Computed values

crystal & space group & theory & result & measured \\
\hline
tetragonal Ag$_2$RhGa intermetallic & P4/mmm, tetragonal & r2SCAN & reflectance (450 nm) 49 %; reflectance (550 nm) 48 %; reflectance (633 nm) 54 %; reflectance (650 nm) 55 % & - \\
orthorhombic BaCeS$_3$ (barium cerium sulfide) & Pnma, orthorhombic & r2SCAN+rVV10 & electrons per atom (filled shells, Ba 5p) 6.0; band centre from the valence band top (filled shells, Ba 5p) -11.71 eV; electrons per atom (filled shells, Ce 5d) 2.2; electrons per atom (filled shells, Ce 4f) 1.0; band centre from the valence band top (filled shells, Ce 4f) -0.68 eV; electrons per atom (filled shells, S 3p) 4.8 & - \\
LaMgNiIn3 & Pmma & r2SCAN & resistivity times mean free path along worst axis 39.7 ×10⁻¹⁶ Ω m² & - \\
BaZn3As3 & Pm-3n & r2SCAN & elastic constant (C11) 64.7 GPa; elastic constant (C12) 56.1 GPa; elastic constant (C44) 12.7 GPa & - \\
hexagonal Ti$_3$Ni$_2$IrAl$_3$ intermetallic & P-62m, hexagonal & r2SCAN & electrons per atom (filled shells, Al 3p) 2.5; band centre from the Fermi level (filled shells, Al 3p) -3.36 eV & - \\
orthorhombic YFe$_4$B$_2$ (yttrium iron boride) & Cmmm, orthorhombic & r2SCAN & states at the Fermi level 0.34 per eV per atom & - \\
Mg6PdIn & P4/mmm & r2SCAN & elastic constant (C11) 72.1 GPa; elastic constant (C12) 41.4 GPa; elastic constant (C13) 48.5 GPa; elastic constant (C33) 62.7 GPa; elastic constant (C44) 39.6 GPa; elastic constant (C66) 40.0 GPa & - \\
ThAg2 & P6/mmm & r2SCAN & width of hyperbolic range 0.00 eV; mean interband ε2 from 800 to 2500 nm 49 & - \\
orthorhombic Nb$_2$IrZn intermetallic & Pmmm, orthorhombic & r2SCAN & elastic constant (C11) 360 GPa; elastic constant (C12) 152 GPa; elastic constant (C13) 111 GPa; elastic constant (C22) 327 GPa; elastic constant (C23) 169 GPa; elastic constant (C33) 326 GPa & - \\
triclinic C$_{24}$H$_{20}$I$_2$N$_4$O$_{10}$ & P-1, triclinic & r2SCAN+rVV10 & mean Bader basin volume (C) 9.6 Å³; mean Bader basin volume (H) 4.8 Å³; mean Bader basin volume (O) 16.5 Å³; mean Bader basin volume (N) 11.3 Å³; mean Bader basin volume (I) 42.5 Å³ & - \\
Gd3GaO & Pm-3m & r2SCAN & permittivity at 633 nm (ε1) -5.9; permittivity at 633 nm (ε2) 23 & - \\
hedenbergite (CaFeSi$_2$O$_6$) & - & r2SCAN+U & Neel temperature 19 K; mean field temperature 39 K; Curie Weiss temperature 26 K; magnon bandwidth 9.1 meV; fastest magnon speed 0.78 km/s; slowest magnon speed 0.55 km/s & Néel temperature = 38 K (hedenbergite, pyroxene), Curie-Weiss temperature = 35 K (hedenbergite, monoclinic pyroxene, magnetic susceptibility) \\